We ran DFT (PBE) on O9 Ru2 Sn1 Sr3 (P4/mmm, #123) (-1% biaxial strain in the (110) plane) (remark: doubtful) and found that its DOS near EF (about ±0.4 eV) is 0.310 states/eV per atom. When WTiS4 (Imma) is calculated with r2SCAN+SOC, the calculated electronic band gap is 0.0 eV. We ran r2SCAN meta-GGA on Nb5MoN6 (P-6m2) and found that its volume per atom is 11 Å³ per atom. We ran SevenNet-0 (machine-learned potential) on Cd1 Lu1 Sn1 (F4̄3m, #216) and found that its single-crystal elastic constant C11 is 47.93 GPa, its single-crystal elastic constant C12 is 54.79 GPa and its single-crystal elastic constant C44 is 2.01 GPa.